First-principles data

According to DFT (PBEsol), Rb₄HClBr₂ (space group P2/m, No. 10) has a mean bond length between the Rb site and its 6 nearest neighbours of 3.299 Å.

According to DFT (PBEsol), rubidium lead hafnium selenide (Rb₂PbHfSe₄) (space group P2/m, No. 10) has a mean bond length between the Rb site and its 6 nearest neighbours of 3.403 Å.